DFT results

Within ωB97X-D3(BJ), gaseous GeO2 (name: germanium dioxide) is found to have a center–ligand internuclear distance R(Ge–O) of 1.611 Å and an O-Ge-O bond angle of 180 degrees.
gaseous Ge(OMe) (name: methoxogermanium) was studied in ωB97X-D3(BJ), where its Ge–O distance equals 1.773 Å.
Within B3LYP-D4/C-PCM, the fourth transition state in the aqueous cleavage of the Ge-O bond of Ge(OH)3-OSiH3 (a cluster model of SiGe's oxide) by NH3 (3 further explicit waters, etchant at 1 mol/L, associative path; at this point: Ge-O breaks) is found to have a germanium–oxygen separation along the bond to the leaving group of 2.538 Å and an abs(ν_imag) of 42 cm^-1.
aqueous GeCl3-OGeH3 (before any attack on the bond shown by the dash) was studied in B3LYP-D4/C-PCM, where its germanium–oxygen separation along the bond to the leaving group equals 1.733 Å.
the third transition state in the aqueous cleavage of the Ge-O bond of GeCl(OH)2-OGeH3 (a cluster model of GeO2) by HCl (3 further explicit waters, etchant at 1 mol/L, its parts already together, associative path; at this point: Ge-O breaks) was studied in B3LYP-D4/C-PCM, where its germanium–oxygen separation along the bond to the leaving group equals 2.480 Å and its abs(ν_imag) equals 89 cm^-1.
Within B3LYP-D4/C-PCM, the first transition state (TS1) for HF2⁻ attack on Ge(OH)3-OGe(OH)3 (a cluster representing GeO2) leading to Ge–O bond rupture in water (3 further explicit waters, etchant at 1 mol/L, associative path; at this point: Ge-F forms) is found to have a germanium–oxygen separation along the bond to the leaving group of 1.768 Å, an abs(ν_imag) of 112 cm^-1, a bond-forming Ge–F distance of 2.335 Å and a bond angle between the attacking and departing groups of 84 degrees.
the third intermediate in the aqueous cleavage of the Ge-O bond of Ge(OH)2F-OGe(OH)3 (a cluster model of GeO2) by F⁻ (3 further explicit waters, etchant at 1 mol/L, associative path; at this point: adduct) was studied in B3LYP-D4/C-PCM, where its germanium–oxygen separation along the bond to the leaving group equals 2.249 Å.
Within B3LYP-D4/C-PCM, the fifth transition state in the aqueous cleavage of the Ge-O bond of Ge(OH)2F-OSiH3 (a cluster model of SiGe's oxide) by HF (3 further explicit waters, etchant at 1 mol/L, associative path; at this point: Ge-O breaks) is found to have a germanium–oxygen separation along the bond to the leaving group of 2.665 Å and an abs(ν_imag) of 58 cm^-1.
Within B3LYP-D4/C-PCM, the third transition state in the aqueous cleavage of the Ge-O bond of Ge(OH)2F-OGe(OH)3 (a cluster model of GeO2) by F⁻ (3 further explicit waters, etchant at 1 mol/L, associative path; at this point: 2 H transfers) is found to have a germanium–oxygen separation along the bond to the leaving group of 2.003 Å and an abs(ν_imag) of 557 cm^-1.
the second transition state in the aqueous cleavage of the Ge-O bond of Ge(OH)3-OH by HF (3 further explicit waters, etchant at 1 mol/L, associative path; at this point: H transfer) was studied in B3LYP-D4/C-PCM, where its germanium–oxygen separation along the bond to the leaving group equals 1.810 Å and its abs(ν_imag) equals 501 cm^-1.
the second intermediate in the aqueous cleavage of the Ge-O bond of Ge(GeH3)3-OH (a cluster model of germanium) by HF2⁻ (3 further explicit waters, etchant at 1 mol/L, associative path; at this point: adduct) was studied in B3LYP-D4/C-PCM, where its germanium–oxygen separation along the bond to the leaving group equals 1.970 Å, its length of the new Ge-F bond equals 2.372 Å and its angle between the newly bound group and the leaving group at the reaction center equals 178 degrees.
Within B3LYP-D4/C-PCM, the aqueous species Ge(OH)2F–OSiH3 (before the bond indicated by the dash is attacked) is found to have a germanium–oxygen separation along the bond to the leaving group of 1.743 Å.